{"formula": "MoMn3O6", "sg": "No. 146", "xc": "r2SCAN+U", "ρ_calc [g/cm3]": 5.21, "decomposition energy (negative if stable) [meV/atom]": 42}
{"formula": "Ca2BeSi2O7", "sg": "P-421m", "xc": "r2SCAN meta-GGA", "ρ_calc [g/cm3]": 3.12, "decomposition energy (negative if stable) [meV/atom]": -11, "atomisation energy per atom [eV/atom]": 6.34, "lab value": "density 3.03 g/cm³ (gugiaite)"}
{"formula": "Be2Al2S5", "sg": "P1", "xc": "r2SCAN meta-GGA", "ρ_calc [g/cm3]": 2.35, "decomposition energy (negative if stable) [meV/atom]": 30, "atomisation energy per atom [eV/atom]": 4.50}
{"formula": "Au3Ba2K", "sg": "No. 164", "xc": "DFT (PBE)", "ρ_calc [g/cm3]": 7.77, "decomposition energy (negative if stable) [meV/atom]": 41, "atomisation energy per atom [eV/atom]": 2.88, "density of states at the Fermi level [per eV per atom]": 0.71}
{"formula": "NaLiI2", "sg": "I-42d", "xc": "r2SCAN meta-GGA", "ρ_calc [g/cm3]": 3.08, "decomposition energy (negative if stable) [meV/atom]": 45, "atomisation energy per atom [eV/atom]": 2.68}
{"formula": "Na5SiP3O12", "sg": "No. 155", "xc": "DFT (PBEsol)", "ρ_calc [g/cm3]": 2.98}
{"formula": "Nb2CaAs2P", "sg": "No. 164", "xc": "DFT (PBE)", "ρ_calc [g/cm3]": 5.71, "decomposition energy (negative if stable) [meV/atom]": 142, "atomisation energy per atom [eV/atom]": 5.02, "density of states at the Fermi level [per eV per atom]": 0.50}
{"formula": "RuNb2H2", "sg": "No. 139", "xc": "DFT (PBE)", "ρ_calc [g/cm3]": 8.92, "decomposition energy (negative if stable) [meV/atom]": 45, "atomisation energy per atom [eV/atom]": 5.23, "density of states at the Fermi level [per eV per atom]": 0.87}
{"formula": "Li5S2Br", "sg": "No. 156", "xc": "r2SCAN meta-GGA", "ρ_calc [g/cm3]": 2.07, "decomposition energy (negative if stable) [meV/atom]": 35, "atomisation energy per atom [eV/atom]": 3.42}
{"formula": "RbAg3Te2", "sg": "C2/m", "xc": "r2SCAN+rVV10", "ρ_calc [g/cm3]": 6.55, "decomposition energy (negative if stable) [meV/atom]": -29, "atomisation energy per atom [eV/atom]": 3.01}
{"formula": "BeSi2CN2", "sg": "Cm", "xc": "r2SCAN meta-GGA", "ρ_calc [g/cm3]": 3.22, "atomisation energy per atom [eV/atom]": 5.98}
{"formula": "CaB2C2", "sg": "I4/mcm", "xc": "r2SCAN meta-GGA", "ρ_calc [g/cm3]": 2.70, "decomposition energy (negative if stable) [meV/atom]": -71, "atomisation energy per atom [eV/atom]": 6.37}
{"formula": "Ba2NF", "sg": "No. 59", "xc": "r2SCAN meta-GGA", "ρ_calc [g/cm3]": 5.58, "decomposition energy (negative if stable) [meV/atom]": 23, "atomisation energy per atom [eV/atom]": 4.37}
{"formula": "HfNi2Te2", "sg": "No. 164", "xc": "DFT (PBE)", "ρ_calc [g/cm3]": 7.79, "decomposition energy (negative if stable) [meV/atom]": 53, "atomisation energy per atom [eV/atom]": 4.62, "density of states at the Fermi level [per eV per atom]": 0.24}
{"formula": "RhAgS2", "sg": "No. 227", "xc": "r2SCAN meta-GGA", "ρ_calc [g/cm3]": 6.75, "decomposition energy (negative if stable) [meV/atom]": 121, "atomisation energy per atom [eV/atom]": 3.90}
{"formula": "TaLaF8", "sg": "No. 89", "xc": "r2SCAN meta-GGA", "ρ_calc [g/cm3]": 6.27, "decomposition energy (negative if stable) [meV/atom]": 17, "atomisation energy per atom [eV/atom]": 5.76}
{"formula": "CuLuSrTe3", "sg": "No. 63", "xc": "r2SCAN+rVV10", "ρ_calc [g/cm3]": 6.85, "decomposition energy (negative if stable) [meV/atom]": -10, "atomisation energy per atom [eV/atom]": 4.37}
{"formula": "SnBrF", "sg": "No. 33", "xc": "r2SCAN+rVV10", "ρ_calc [g/cm3]": 5.17, "atomisation energy per atom [eV/atom]": 3.59}
{"formula": "NaBeSb", "sg": "P63/mmc", "xc": "r2SCAN+rVV10", "ρ_calc [g/cm3]": 3.74, "decomposition energy (negative if stable) [meV/atom]": 5, "atomisation energy per atom [eV/atom]": 2.89, "lab value": "density 3.71 g/cm³ (Ni2In type, directly measured density)"}
{"formula": "Cs2S2O8", "sg": "No. 12", "xc": "r2SCAN+rVV10", "ρ_calc [g/cm3]": 3.10, "decomposition energy (negative if stable) [meV/atom]": 112, "atomisation energy per atom [eV/atom]": 4.14, "lab value": "Cs2S2O8 (monoclinic, P21/c): density 3.47 g/cm³"}
{"formula": "CuMgY", "sg": "No. 189", "xc": "r2SCAN meta-GGA", "ρ_calc [g/cm3]": 4.60, "atomisation energy per atom [eV/atom]": 3.46, "density of states at the Fermi level [per eV per atom]": 0.774}
{"formula": "LiBa2OsO6", "sg": "Fm-3m", "xc": "r2SCAN meta-GGA", "ρ_calc [g/cm3]": 7.10, "decomposition energy (negative if stable) [meV/atom]": -71, "atomisation energy per atom [eV/atom]": 5.34, "density of states at the Fermi level [per eV per atom]": 0.37}
{"formula": "ThSb2", "sg": "No. 139", "xc": "r2SCAN+rVV10", "ρ_calc [g/cm3]": 8.95, "decomposition energy (negative if stable) [meV/atom]": 29, "atomisation energy per atom [eV/atom]": 4.88, "density of states at the Fermi level [per eV per atom]": 0.37}
{"formula": "NaSbN2", "sg": "No. 122", "xc": "r2SCAN meta-GGA", "ρ_calc [g/cm3]": 4.59}
{"formula": "RhMg2BaH8", "sg": "No. 47", "xc": "r2SCAN meta-GGA", "ρ_calc [g/cm3]": 3.60, "decomposition energy (negative if stable) [meV/atom]": 35, "atomisation energy per atom [eV/atom]": 2.89, "density of states at the Fermi level [per eV per atom]": 0.13}
{"formula": "PaNaKr2Cl6", "sg": "No. 149", "xc": "r2SCAN+rVV10", "ρ_calc [g/cm3]": 2.94, "decomposition energy (negative if stable) [meV/atom]": 26, "atomisation energy per atom [eV/atom]": 3.34}
{"formula": "Tl2Se3Cl2", "sg": "No. 3", "xc": "r2SCAN+rVV10", "ρ_calc [g/cm3]": 6.03, "atomisation energy per atom [eV/atom]": 2.86}
{"formula": "SrPtP", "sg": "P213", "xc": "r2SCAN meta-GGA", "ρ_calc [g/cm3]": 7.96, "decomposition energy (negative if stable) [meV/atom]": -121, "atomisation energy per atom [eV/atom]": 4.88, "density of states at the Fermi level [per eV per atom]": 0.23}
{"formula": "KAsS2", "sg": "No. 9", "xc": "rev-vdW-DF2", "ρ_calc [g/cm3]": 2.59, "decomposition energy (negative if stable) [meV/atom]": 23}
{"formula": "H3OPbI3", "sg": "No. 146", "xc": "DFT (PBE)", "ρ_calc [g/cm3]": 3.93, "decomposition energy (negative if stable) [meV/atom]": 26, "atomisation energy per atom [eV/atom]": 2.75}
{"formula": "Pt2NiK2Te4", "sg": "No. 69", "xc": "r2SCAN+rVV10", "ρ_calc [g/cm3]": 6.55, "decomposition energy (negative if stable) [meV/atom]": 78, "atomisation energy per atom [eV/atom]": 3.81}
{"formula": "Cd5NiLu", "sg": "No. 63", "xc": "r2SCAN meta-GGA", "ρ_calc [g/cm3]": 9.42, "decomposition energy (negative if stable) [meV/atom]": 13, "atomisation energy per atom [eV/atom]": 2.22, "density of states at the Fermi level [per eV per atom]": 0.34}